Computed values

crystal; symmetry; case; expt.; theory; remark; magnetic moment [μB per atom]
SrMn₃O₄; Cmmm; -; -; GGA-PBEsol; -; 1.3
FeCuNi₃; Imm2; -; -; HSE03; -; 1.1
Mn₃P₄; Immm; -; -; DFT-LDA; -; 0.5
HfFe₆Ge₆; P6/mmm; -; -; GGA-PBEsol; -; 0.6
Rb₂NaFeBr₆; Fm3̄m; with the lattice vectors of Cs₂NaFeBr₆; -; PBEsol+SOC; -; 0.5
Ni₃In; P6₃/mmc; -2.4% strain along [0001], no Poisson relaxation; -; r²SCAN; -; 0.2
Sr₂IrInO₆; C2/m; (001)-plane biaxial strain: +1.5%; -; r2SCAN-L; -; 0.2
perovskite TlMnF₃; -; +2% strain along [001], no Poisson relaxation; -; GGA-PBEsol; -; 0.0
VPt₄Ge₃; I4/mmm; -; -; SCAN; -; 0.3
YCo2As2; I4/mmm; -; -; GGA-PBEsol; -; 0.3
VSnO₄; Pmn2₁; -; -; TM; -; 0.2
CeIrGe3; I4mm; -; -; MS1; -; 0.2
HfTiCoIn; P4mm; +2% [110] uniaxial strain; -; SOGGA; -; 0.0
YFeIn; C2/m; at 6 GPa; -; HSE; doubtful: it relaxed to a cell whose proportions differ from the given one's by over 8%; 0.9
MnFe2Ni; P4/mmm; -; -; PBEsol+SOC; doubtful; 0.7
LiSmPd₂P₂; P3̄m1; -2.4% [11̄00] uniaxial strain; -; PBEsol+SOC; -; 0.9
BaLuCuFeO₅; P4mm; +1.5% [110] uniaxial strain; -; MS-PBEl; not the ground state; 0.5
MnCoPd₂Ni₈; P1̄; -; -; r²SCAN; -; 1.0
Mn₆Si; R3̄m; -; -; GGA-PBEsol; -; 0.7
Rh₅Fe; P4/mmm; -; -; r²SCAN; not the ground state; 0.6
NbW₄CrN₆; P6̄m2; ferromagnetic; -; r²SCAN; -; 0.3
TiCoCuZn; F4̄3m; -; -; HSEsol; -; 0.4
FeCo₂Ni₉; P4/mmm; at 8 GPa; -; GGA-PBEsol; -; 0.9
CrAs₂Se₆; R3; -; -; DFT-LDA; doubtful: the run may have ended in a false, metastable or unconverged electronic or spin state; 0.0
Ni3Si; Fm-3m; on the lattice of Mn3Si; -; AM05+SOC; -; 0.0
Sr₂FeNbO₆; I4/m; -; -; AM05+U; not the ground state; 0.5
Sr2Mn3Sb2O2; I4/mmm; spins ferromagnetic; -; GGA-PBEsol; -; 0.9
NiO2; P42/mnm; -; -; r2SCAN+rVV10; -; 0.2
FeGaO₄; I4₁md; (001)-plane biaxial strain: +1.6%; -; HSE; -; 0.0
Co; R3̄m; -; Co (fcc): saturation moment per atom 1.75 μB (total moment, extrapolated to 0 K from data above 722 K, magnetisation); PBEsol+SOC; -; 1.6
Mg₄VO₅; I4/m; spiral order, spins rotating in 120° steps; -; AM05; -; 0.0
ScNiO₃; Pnma; ferromagnetic; -; GGA-PBEsol; -; 0.2